Task: estimate the r²SCAN result for Ca3Rh2P2 (space group Pbcm, no. 57).
Answer: D_calc 4.65 g cm⁻³, energy relative to competing phases -14 meV/atom, cohesion energy 4.51 eV per atom and N(E_F) 0.22 per eV per atom